Simulation summary

compound & symmetry & system & functional & remark & result \\
\hline
Σ13 (320)[001] symmetric tilt grain boundary in rock-salt HfN & - & - & PBEsol + spin-orbit coupling + Landauer transport & the same calculation in r2SCAN missed its lab check on pure metals' clean boundaries & specific resistance 0.994 fΩ m²; average electron reflection coefficient 52.6 %; Landauer–Büttiker conductance per unit area 0.5292 ×10¹⁵ S/m² \\
3C-SiC & F-43m & As on Si's site, charge +1, no free-carrier scattering & PBEsol (partly with r2SCAN force constants) + T-matrix and Boltzmann transport & the same calculation in r2SCAN missed its lab check on dopants that give free carriers; the defect's scattering is probably a little low; may not be converged in the phonon mesh & lattice contribution to the thermal conductivity at 300 K with 1 × 10¹⁷ defects per cm³ 482 W/m-K; phonon thermal conductivity at 300 K and a defect density of 1 × 10¹⁸ cm⁻³ 473 W/m-K; 300 K lattice thermal conductivity at a defect density of 1E19 cm-3 410 W/m-K; κ_latt(300 K) at a defect concentration of 1×10²⁰ cm⁻³ 247 W/m-K; lattice thermal conductivity κ_L (300 K, 1e21 defects/cm³) 105 W/m-K \\
Mo (110), bare & - & MoO2Br2 adsorbed on a full inhibitor layer of (dimethylamino)trimethylsilane (bound by SiMe3(NMe2) → SiC5H14N* + ½ H2; 2.0 per nm²), less one molecule per cell,, supercell area of 1.54 nm² & transition-state theory on rev-vdW-DF2//r2SCAN+rVV10 & not checked against measurements; with estimated vibrations & Arrhenius E_a for molecular desorption at 400 °C 5.20 eV; log10 of the rate coefficient for molecular desorption in s⁻¹ at 250 °C -31.9; log10 of the rate coefficient for molecular desorption in s⁻¹ at 400 °C -20.7; log10 of the rate coefficient for molecular desorption in s⁻¹ at 550 °C -13.6 \\
SiO2F(OH)²⁻ ion in water solution & - & singlet, tetrahedral structure & ωB97M-V/SMD//B3LYP-D4 with no outer waters & - & ε_HOMO -8.756 eV; E(LUMO) (may correspond to a diffuse state) 0.951 eV; solvation energy from a continuum solvent model -1006.4 kJ mol⁻¹; dipole moment (origin at the center of mass) 6.47 D \\
two-atom system of uncharged Br and Pb in free space & - & lowest electronic state found, classical scattering, repulsive part of the potential, vs. center-of-mass energy & scalar-relativistic Hartree-Fock & not checked against measurements & cross section for momentum transfer at an energy of 100 eV 5.44 Å²; cross section for momentum transfer at an energy of 300 eV 3.45 Å²; cross section for momentum transfer at an energy of 1000 eV 1.96 Å²; cross section for momentum transfer at an energy of 3000 eV 1.07 Å² \\
intermediate in the aqueous cleavage of the Si-O bond of Si(OCH3)2(CH2CH2CH3)-OCH3 by acid hydrolysis with H3O⁺ & - & 3 further explicit waters, etchant at 1 mol/L, associative path; at this point: adduct & ωB97M-V/SMD//B3LYP-D4 & - & Wiberg index of the scissile Si–O bond to the leaving group 0.24; IAO charge on the central Si atom 1.77 e; IAO charge q(O) of the leaving atom -0.56 e \\
gas-phase dissociative electron attachment e⁻ + Sb(vinyl)3 → Sb(vinyl)2 + C2H3⁻ & - & - & CCSD(T)//ωB97X-D3(BJ) & not checked against measurements & thermochemical threshold at 0 K 2.07 eV \\
titanium silicide TiSi & #62 & stoichiometric compound & r2SCAN + transition-state theory with r2SCAN vibrations & this method missed its lab check on diffusion in compounds; leaves out a mechanism that could be faster; a lower path may exist & E_a of the formula-unit net-transport diffusivity (not tracer) at 300 °C, ∥ c 5.85 eV; log10 of the mass-transport (not tracer) diffusion coefficient of whole formula units in cm²/s at 100 °C along the c axis -77.5; log10 of the mass-transport (not tracer) diffusion coefficient of whole formula units in cm²/s at 300 °C along the c axis -50.0; log10 of the mass-transport (not tracer) diffusion coefficient of whole formula units in cm²/s at 400 °C along the c axis -42.4; pre-exponential term of the formula-unit diffusion coefficient for net transport in the c direction (not a tracer diffusivity) 30 cm²/s; pressure-derived activation volume V_a of the formula-unit mass-transport diffusivity (non-tracer), along [001] 1.56 atomic volumes \\
hydrogen interstitial defect in a-In-Zn-O, In/Zn = 1/3 & - & q = -1, hydroxyl site: O coordinated by Zn (2.05 Å), In (2.23 Å), In (2.27 Å), next O 2.15 Å away from H & r2SCAN meta-GGA & a learned potential made the glass; this method's wavenumbers just missed their lab check & harmonic O-H stretching frequency 3600 1/cm; O–H bond distance 0.974 Å; Bader charge of H 0.60 e \\
beta-Si3N4 & P63/m & C on N's site next to a vacancy of N, charge +1, spin 1/2, on the N site with 3 Si at a mean 1.74 Å and the N site with 3 Si at a mean 1.74 Å, about C1 symmetry, nucleus: Si with 3 N at 1.73 to 1.75 Å and 1 C at 1.82 Å, 1.82 Å from the atom with the most spin & r2SCAN on HSE06 geometries & this charge is never the stable one; the isotropic part lacks core polarization & isotropic hyperfine interaction with the ²⁹Si nucleus 35.7 MHz; ²⁹Si anisotropic hyperfine parameter b (with A∥ = a + 2b) -1.09 MHz \\
SiFN(CH3)2(ads) → SiN(CH3)2(ads) + F(ads) on hexagonal MoSi2(10-11) (Si termination) & - & - & optB88-vdW//rev-vdW-DF2 & not checked against measurements & reaction energy for separately adsorbed reactants and products 0.13 eV \\
e + AlCl3(C2H4) → C2H4 + AlCl3+ + 2e (dissociative ionization, gas phase) & - & - & PBE0-D3(BJ)//ωB97X-D3(BJ) & not checked against measurements & thermochemical threshold at 0 K 11.81 eV \\